When ilmenite-type calcium stannate (strained +2.25% in shear between [0001] and [1-100]) is calculated with DD-r2SCANH, the calculated min. direct gap is 6.314 eV.

When Mn$_{13}$CoIr$_{2}$ (#123) is calculated with DFT (PBEsol) (remark: doubtful), the electronic DOS in a window of about ±0.4 eV centered on the Fermi energy is 1.074 states/eV per atom, the degree of spin polarisation around E$_{F}$ is -1.71 % and the largest single-site spin moment (m$_{max}$) is 2.096 μB.

We ran DFT-LDA on RuCuAl (#74) (remark: doubtful: it includes the strain energy of another functional's geometry) and found that its formation energy is -0.10 eV per atom.

We ran MACE-MPA-0+D3(BJ) (machine-learned potential) on GeBiTe3 (P-31m) and found that its C44 is 17.26 GPa and its isotropic Poisson ratio (VRH) is 0.297.

When Ge2BiO3 (C2/m) is calculated with r2SCAN+rVV10, the formation energy is -1.11 eV per atom.

We ran GFN1-xTB (tight binding) on ordered In$_{0.5}$Ga$_{0.5}$P (#156) (-3% (0001) biaxial strain) and found that its strain energy E$_{s}$ is 19.55 meV atom⁻¹ and its avg. in-plane stress (+ = tension) is -4.492 GPa.

We ran PET-OMat-S+D3(BJ) (machine-learned potential) on C6H6N2O2Te (P-1) (at 0.5 GPa) and found that its lowest zone-center optical phonon frequency (negative if imaginary) is 50.51 cm^-1.

When YBrClI (#2) is calculated with HSE06+D3(BJ) (remark: doubtful), the m$_{h}$* (harmonic average over directions) is 0.764 mₑ.

We ran EAM (force field) on CoNi$_{3}$Cu$_{2}$ (#164) and found that its bulk elastic modulus is 156 GPa.

When TiNb$_{4}$Mo (#216) is calculated with PET-OMat-S (machine-learned potential), the bulk elastic modulus is 168 GPa.

We ran hybrid DFT (HSE06) on ordered Mg$_{0.2}$Cd$_{0.8}$S$_{0.6}$Te$_{0.4}$ (#160) (under uniaxial strain of +3% in the [0001] direction, other dimensions fixed) and found that its calculated min. direct gap is 0.850 eV, its strain energy E$_{s}$ is 6.014 meV atom⁻¹ and its uniaxial stress (+ tensile, − compressive) is 2.424 GPa.

When NaPbTiBiO$_{6}$ (#216) is calculated with DFT (PBEsol), the calculated bandgap is 0.93 eV.